Ca₄Ag₃Au₂ (P-3m1), 197Au Mössbauer spectroscopy
functional: r2SCAN meta-GGA
electric quadrupole splitting at the gold nucleus: -1.46 mm/s
EFG Vzz (Au): -13.8 ×10²¹ V/m²
asymmetry parameter of the electric field gradient at Au: 0.00

V₆Au₂CN (P4/mmm), 197Au Mössbauer spectroscopy
functional: r2SCAN meta-GGA
electric quadrupole splitting at the gold nucleus: 0.31 mm/s
EFG Vzz (Au): 2.65 ×10²¹ V/m²
asymmetry parameter of the electric field gradient at Au: 0.83

Ba₂Ni₂Ge (R-3m)
functional: r2SCAN+rVV10
interstitial electron count per f.u.: 0.13

C₁₃H₉N₄S₃ (P-1)
functional: r2SCAN+rVV10
energy above the convex hull: 262 meV/atom
cohesive energy per atom: 5.07 eV per atom
volumetric mass density: 1.72 g/cc

BaIr2GeAs (I4mm)
functional: r2SCAN meta-GGA
size of the Ir NMR quadrupolar coupling CQ: 189 MHz
highest nuclear quadrupole resonance frequency of iridium: 94.8 MHz

CrMnAs₂ (Pmma)
functional: r2SCAN + spin-orbit coupling
MCA constant: 0.10 MJ/m³
magnetic anisotropy ΔE: 0.023 meV per magnetic atom
anisotropy field: 0.23 T
κ (magnetic hardness): 0.31
theoretical limit of the magnetic energy product (BH)_max: 168 kJ/m³

Pd₈AuAs₂ (C2/m)
functional: r2SCAN meta-GGA
EFG Vzz (Au): 1.93 ×10²¹ V/m²
asymmetry parameter of the electric field gradient at Au: 0.77
size of the Au NMR quadrupolar coupling CQ: 25.6 MHz
highest nuclear quadrupole resonance frequency of gold: 14.0 MHz

CuCoZrS₄ (Imma), holes
functional: HSE06 + spin-orbit coupling
Seebeck coefficient at 900 K and a carrier concentration of 1e+18 cm⁻³: 369 μV K⁻¹
Seebeck coefficient at 900 K and a carrier concentration of 1e+19 cm⁻³: 494 μV K⁻¹
Seebeck coefficient at 900 K and a carrier concentration of 1e+20 cm⁻³: 305 μV K⁻¹
Seebeck coefficient at 900 K and a carrier concentration of 1e+21 cm⁻³: 129 μV K⁻¹

Y₂FeZnC (P4/mmm)
functional: r2SCAN meta-GGA
remark: The state that began with all its spins parallel has moments of quite other sizes, and lies 180 meV per spin above this order in r2SCAN, which is far more than in the model. So its spins don't follow the model, and none of these values can be relied on
mean spins by Hirshfeld partitioning (Fe): 2.05 μB

tetragonal dimanganese antimonide (P4/nmm)
functional: r2SCAN + spin-orbit coupling
MCA constant: 0.012 MJ/m³
magnetic anisotropy ΔE: 0.0021 meV per magnetic atom
measured: magnetic anisotropy constant 0.03 MJ/m³ (tetragonal, 298 K, K1)

amorphous cobalt-yttrium (77 at.% Co and 23 at.% Y)
functional: r2SCAN meta-GGA
remark: a learned potential made the glass; the density missed its lab check
mean coordination by solid-angle shells: 11.950
mean bond length by solid-angle shells: 2.744 Å

In₄Te₃ (tetraindium tritelluride) (Pnnm)
functional: HSE06 + spin-orbit coupling
Seebeck coefficient Sb of the undoped material at 900 K: -9 μV K⁻¹

TaSe₄Cl₆ (P-1)
functional: r2SCAN+rVV10
electron effective mass at 17° from [1−1−1]: 2.3 m_0
electron effective mass at 27° from the normal to the ac plane: 5.4 m_0
electron effective mass me* at 26° from a: 12 m_0

CoRuP (Pnma)
functional: r2SCAN + spin-orbit coupling
MCA constant: 0.41 MJ/m³
magnetic anisotropy ΔE: 0.044 meV per magnetic atom
anisotropy field: 1.8 T
κ (magnetic hardness): 1.27
theoretical limit of the magnetic energy product (BH)_max: 63 kJ/m³

CrFeRuGa (Imm2)
functional: r2SCAN meta-GGA
size of the Ga NMR quadrupolar coupling CQ: 8.71 MHz
highest nuclear quadrupole resonance frequency of gallium: 4.73 MHz

Mg₂SiO₄ (magnesium orthosilicate) (Fd-3m), missing O atom, in the growth that favours it most
functional: r2SCAN with HSE06 band edges
defect formation energy at the valence band maximum (q = +2): -4.38 eV
defect formation energy at the valence band maximum (q = +1): -1.39 eV
defect formation energy at the valence band maximum (q = 0): 2.18 eV
defect formation energy at the valence band maximum (q = -1): 9.00 eV